Simulation summary

CsHg4P2As (space group P4/mmm) by PBEsol => volume 26.0 Å³/atom
monoclinic ZrHfSe2Te2 (space group C2/m), -1.6% biaxial strain in the (100) plane by r2SCAN+D3(BJ) => longest distance from Hf to its first shell of neighbours 2.861 Å, strain normal to the (100) plane 0.715 %